DFT results

KAlS₂ (potassium aluminum sulfide) (No. 15)
functional: r2SCAN+D3(BJ)
hole conductivity effective mass (directional harmonic mean): 2.371 m_0

BeZnGe₂P₂As₂ (No. 1)
functional: PBEsol
longitudinal wave velocity of the polycrystalline aggregate: 5.690 km/s
transverse elastic wave velocity in the polycrystal: 3.365 km/s
elastic-constant Debye temperature TD: 411.4 K